[DFT (PBEsol)] Li2MgTiO4 in I-4m2, (100) surface, 8.1 Å film: EA = 2.7 eV
[HSE06 hybrid DFT] SiTe, 2D sheet: EA = 3.7 eV
[HISS] SbSeCl in C2/m, sheet, 2 layers: EA = 4.7 eV
[HISS+SOC] Sr3As2 in Immm, (010) surface, 11.9 Å film: EA = 2.5 eV
[DFT-LDA] Ca3N2(100) surface in C2/m, No. 12, t_film = 12.1 Å: EA = 2.3 eV
[rVV10] ordered PtS0.5Te1.5 in C2/m, No. 12, 2D sheet, 1-layer: EA = 4.5 eV
[r2SCAN meta-GGA] MgZn2N2 in P-3m1, (11-20) surface, 5.0 Å film: EA = 4.8 eV
[r²SCAN+D3(BJ)-ATM] MgCdSeTe(010) surface in Cc, No. 9, t_film = 8.8 Å: EA = 3.5 eV